amorphous InGaZnO4, O atom (bonded to 1 In and 2 Ga; 2.62 Å from the defect) at an O vacancy holding one H (charge -1; as H on metal; the missing O was bonded to 1 In, 1 Ga and 2 Zn; nearest metals Ga at 2.0 Å, In at 2.1 Å, Zn at 2.3 Å, Zn at 2.4 Å and In at 3.6 Å); LAK on r2SCAN geometries (remark: such values missed their lab check; a learned potential made the glass; it may ionize in a larger cell; metals trap two of the electrons, and in HSE06 such forms are almost never as stable as charge +1); quadrupole coupling C_Q of ¹⁷O: 5.00 MHz
initially bare Si(100), with buckled dimers (p(2×2)), after adsorbing 1.7 Br per nm², removal of one surface atom as SiBr2(g), 1.18 nm² cell; HSE06//r2SCAN+rVV10 (remark: not checked against measurements; an upper bound); removal energy (at the easiest site found, with any ligands taken from the surface): 5.30 eV
atomic N adsorbed on fluorinated rutile SnO2(110), with 4.7 terminal F and 4.7 bridging F per nm², coverage 0.78 per nm², reacted: NF (with F from the surface, on Sn); ωB97M-V//r2SCAN+rVV10 (remark: not checked against measurements; depends on the slab's thickness; other products may be lower); reactive adsorption energy from the gas (negative if exothermic): -0.18 eV
gas-phase EI fragmentation TiCl4(AsH3) + e⁻ → [TiCl3(AsH3)]⁺ + Cl + 2e⁻; r2SCAN-D4//ωB97X-D3(BJ) (remark: not checked against measurements); thermochemical threshold energy at 0 K: 10.86 eV
amorphous In-Ga-Zn oxide (In:Ga:Zn = 1:3:2), O atom (bonded to 2 Ga and 1 Zn; 3.00 Å from the defect) at interstitial H (charge -1; as H on metal; nearest metals Ga at 1.5 Å, Zn at 2.5 Å, In at 2.5 Å, Ga at 3.0 Å and Zn at 3.4 Å); r2SCAN meta-GGA (remark: not checked against measurements; a learned potential made the glass; usually not the lowest form at this charge; without the cell's charged background, about 0.2 eV higher per unit of positive charge; with the core hole its sign may differ); initial-state O 1s binding-energy shift (relative to its element's mean in the defect-free film): -0.24 eV; initial-state O 1s binding-energy shift (relative to the same atom without the defect): -0.08 eV
gaseous PO2(OH), name: hydroxodioxophosphorus; ωB97X-D3(BJ); Hirshfeld charge on the P atom: 0.65 e; Hirshfeld charge on each lone O on the central P: -0.33 e; Hirshfeld charge on the hydroxo ligand: 0.03 e
GaN, Li_Ga, charge +1, spin 3/2, about Cs symmetry; HSE06 hybrid DFT (remark: a lower, rearranged state exists; the ground state is unsure); net spin on all the Ga atoms: -0.07 electrons; net spin on all the Li atoms: 0.11 electrons; net spin on all the N atoms: 2.96 electrons
bare CoSi2(111), ending in a Si-Co-Si trilayer, reaction H2 → H* + H*, 1.10 nm² cell, gas at 10 Pa; transition-state theory on rev-vdW-DF2//r2SCAN+rVV10 (remark: r2SCAN+rVV10 missed its lab check on barriers; assumes that the H is carried off); log10 of the net rate per site in s⁻¹, ignoring competing reactions (150 °C): -0.5; log10 of the net rate per site in s⁻¹, ignoring competing reactions (250 °C): 0.6; log10 of the net rate per site in s⁻¹, ignoring competing reactions (350 °C): 1.3; log10 of the net rate per site in s⁻¹, ignoring competing reactions (450 °C): 1.8